Formula, System, Theory, Remark, Bader charge on Ir in the ground state [e], "Final-state Bader charge of Ir, including the core-hole charge [e]"
pristine iridium (111) substrate, "surface Ir atom (bonded to 9 Ir, and to W of the adsorbate; 0.3 Å above the adsorbate-free surface's top heavy atom) beside the adsorbed product of the step WF5* → WF4* + F* (earlier: WF6 dissociates at its bond to F), surface concentration Γ = 0.98 nm⁻²", r2SCAN on r2SCAN+rVV10 geometries, the product may have lower forms, -0.36, -0.49